| Formula | Space group | Theory | E_f [eV/atom] |
|---|---|---|---|
| cubic SrSeF6 | Fm-3m, No. 225 | r²SCAN | -2.60 |
| tetragonal Sr2MgIrO6 | I4/m, No. 87 | r²SCAN | -2.32 |
| orthorhombic RbAgBrCl | Cmcm, No. 63 | r2SCAN+rVV10 | -1.34 |
| CuNb2S6 | C2/m | r2SCAN+rVV10 | -0.86 |
| triclinic Ag2GaTeSe4 | P1, No. 1 | r2SCAN+rVV10 | -0.18 |
| rhombohedral NaZnHSe | R-3m, No. 166 | r²SCAN | -0.71 |
| KBa2BiO5 | Immm | r²SCAN | -2.05 |
| LiTl2CuS2 | Ibam | r2SCAN+rVV10 | -0.64 |
| orthorhombic La4AsS2 | Cmcm, No. 63 | r2SCAN+rVV10 | -1.86 |
| RbLiMnTe2 | I-4m2 | r2SCAN+rVV10 | -1.06 |
| Ba2UO2(PO4)2 | P-1 | r²SCAN | -3.11 |
| CaScO(AsO4) | C2/c | r²SCAN | -2.75 |